Simulation summary

[r2SCAN+U] Mn2TaO5 in Cmcm: manganese 3d occupation number per atom = 5.0, Mn 3d-band center vs. EF (occupied states) = -3.57 eV, tantalum 5d occupation number per atom = 2.3, Ta 5d-band center vs. EF (occupied states) = -5.72 eV, oxygen 2p occupation number per atom = 5.0, O 2p-band center vs. EF (occupied states) = -4.42 eV
[DFT-r2SCAN] MnAg3Au4 in I4/mmm, no. 139: manganese 3d occupation number per atom = 5.4, Mn 3d-band center vs. EF (occupied states) = -3.66 eV, silver 4d occupation number per atom = 9.9, Ag 4d-band center vs. EF (occupied states) = -4.74 eV, gold 5d occupation number per atom = 9.8, Au 5d-band center vs. EF (occupied states) = -4.58 eV